Calculated properties

WO3(001) covered by NaMgF3(101), coincidence cell 2 was studied in r2SCAN+rVV10 with HSE06 band edges, where its valence band offset ΔE_v (positive if lower in WO3) equals -0.571 eV and its conduction band offset ΔE_c (positive if lower in WO3) equals 7.37 eV.

KErTe2(10-11) covered by PbI2(0001) [4H polytype], coincidence cell 2 was studied in r2SCAN+rVV10 with HSE06 band edges (remark: 4f levels left out), where its valence band offset ΔE_v (positive if lower in KErTe2) equals -2.04 eV and its conduction band offset ΔE_c (positive if lower in KErTe2) equals -1.49 eV.